Computed values

DFT-PBEsol gives MgCd2S2Te [P3m1] a lowest Γ-point phonon frequency excluding acoustic modes (imaginary reported as negative) of 30.64 1/cm.
r2SCAN+rVV10 gives Zr3SSeTe4 [P3m1] (+1% (0001) biaxial strain) a density of states within about 0.2 eV of the Fermi energy of 0.134 states/eV per atom, a strain energy per atom of 1.468 meV/atom and a mean in-plane stress (negative in compression) of 0.941 GPa.